GGA-PBEsol gives the band of the rock of GeH3 bonded to Ge (2 modes per cell) at the reacting site before the step GeH3* → GeH* + H2(g) (at two bonded surface atoms (Ge-GeH3 and Ge-H)) on Si(110) covered with hydrogen except at the reacting site (slab model with a cell area of 1.3 nm²) an intensity-weighted mean harmonic frequency of 441 1/cm.